First-principles data

Crystal	System	Functional	Remark	Anion VDE (anion is a weakly bound complex of fragments) [eV]
gaseous TeMe(NEt2)	name: (diethylamido)(methyl)tellurium	PBE0-D3(BJ)//ωB97X-D3(BJ)	not checked against measurements; an electronic state is unsure	2.06